## InGa₃N₂Sb₂ (C2, No. 5), Sn(Sb), x_Sn = 12.5%
SOGGA11 results
density of states within about 0.4 eV of the Fermi energy: 0.184 states/eV per atom

## TaNbCo4 (P-6m2)
r²SCAN+rVV10 results
density of states within about 0.4 eV of the Fermi energy: 1.196 states/eV per atom
spin polarization near the Fermi level: -15.69 %
maximum local spin moment: 1.733 μB

## Ru₂Ni₃Cu₂ (R3m, No. 160), Ag(Cu) (next to 6 Cu and 6 Ni), x_Ag = 25%
r²SCAN results
density of states within about 0.4 eV of the Fermi energy: 1.022 states/eV per atom
spin polarization near the Fermi level: -37.64 %
maximum local spin moment: 0.753 μB

## Hf₂CrIr (P4/mmm, No. 123)
r²SCAN results
density of states within about 0.4 eV of the Fermi energy: 0.582 states/eV per atom
spin polarization near the Fermi level: -57.63 %
arithmetic mean of the Voigt and Reuss shear moduli: 73.09 GPa
VRH Young's modulus: 192.2 GPa
c11: 230.5 GPa
c12: 162.0 GPa

## Mg₄Au₂Sn (R3̄m, No. 166), neutral Mg(Au), 28-atom supercell
HSE06 results
density of states within about 0.4 eV of the Fermi energy: 0.278 states/eV per atom

## La₂Cu₄ZnSi₃ (C222, No. 21), As(Si) (4-fold site), site fraction 1/9
HISS results
density of states within about 0.4 eV of the Fermi energy: 0.310 states/eV per atom

## CoPdNi (P3m1, No. 156)
HSE06 results
density of states within about 0.4 eV of the Fermi energy: 0.386 states/eV per atom
spin polarization near the Fermi level: -36.79 %
maximum local spin moment: 2.332 μB

## Ca₂AgIn₈ (P4/mmm, No. 123)
r²SCAN+D4 results
density of states within about 0.4 eV of the Fermi energy: 0.405 states/eV per atom

## Y6SbTe3S2 (C2/m)
LDA results
density of states within about 0.4 eV of the Fermi energy: 0.423 states/eV per atom

## K₂TiRuO₆ (Fm3̄m, No. 225)
GAM results
density of states within about 0.4 eV of the Fermi energy: 0.451 states/eV per atom

## hcp Ru (P63/mmc), Fe substituting for Ru, 1 in 36
BLYP results
density of states within about 0.4 eV of the Fermi energy: 0.829 states/eV per atom
spin polarization near the Fermi level: -0.03 %
net magnetic moment of the simulation cell (spin only): 1.668 μB
maximum local spin moment: 1.956 μB

## La₂Pd₄Ge₃As (P4mm, No. 99), neutral v(La) (next to 4 As, 4 Ge and 8 Pd), 30-atom supercell
BEEF-vdW results
density of states within about 0.4 eV of the Fermi energy: 0.589 states/eV per atom

## bcc Fe (Im-3m)
r²SCAN results
density of states within about 0.4 eV of the Fermi energy: 0.780 states/eV per atom
spin polarization near the Fermi level: -38.89 %
maximum local spin moment: 2.587 μB
experimental value: ordered moment = 2.2 μB (for Fe, polarized neutron diffraction)

## Hf₃Cr₃As₂P (P6̄, No. 174)
PBEsol results
density of states within about 0.4 eV of the Fermi energy: 0.712 states/eV per atom
energy relative to the composition-weighted average of HfCrP and HfCrAs in their P6̄2m forms: 12.45 meV per atom

## Hf₃Si₂ (P4/mbm, No. 127), neutral v(Hf) (6-fold site), 30-atom supercell
r²SCAN+SOC results
density of states within about 0.4 eV of the Fermi energy: 0.616 states/eV per atom

## Y₆Si₂PTe₃ (C2/m, No. 12), neutral v(Si), 36-atom supercell
r²SCAN results
density of states within about 0.4 eV of the Fermi energy: 0.309 states/eV per atom

## BaPt2As (Fddd)
HSE06 results
density of states within about 0.4 eV of the Fermi energy: 0.263 states/eV per atom

## Ni₇Sn₈ (P2/m, No. 10), neutral Snᵢ, 30-atom supercell
PBEsol results
density of states within about 0.4 eV of the Fermi energy: 0.381 states/eV per atom

## TiNbCo4Al2 (P-4m2)
vdW-DF-cx results
density of states within about 0.4 eV of the Fermi energy: 0.862 states/eV per atom

## RaPtBiO₆ (P312, No. 149), neutral Ptᵢ, 27-atom supercell
LDA results
density of states within about 0.4 eV of the Fermi energy: 0.605 states/eV per atom

## Pd₉Al₂Bi (P4/mmm, No. 123), Sn(Bi), site fraction 1/4
r²SCAN results
density of states within about 0.4 eV of the Fermi energy: 0.499 states/eV per atom

## ordered Ta₀.₅Nb₀.₅Pd₂ (Cmmm, No. 65)
MS-B86bl results
density of states within about 0.4 eV of the Fermi energy: 0.536 states/eV per atom

## Ca₆Ag₁₆N (Im3̄m, No. 229), neutral Cᵢ, 46-atom supercell
r²SCAN+D4 results
density of states within about 0.4 eV of the Fermi energy: 0.364 states/eV per atom

## Ta₄CoRu₇Al₄ (P4̄3m, No. 215)
PBEsol results
density of states within about 0.4 eV of the Fermi energy: 0.210 states/eV per atom
spin polarization near the Fermi level: 14.87 %
maximum local spin moment: 0.844 μB
energy relative to the composition-weighted average of TaCo₂Al and TaRu₂Al in their Fm3̄m forms: 18.47 meV per atom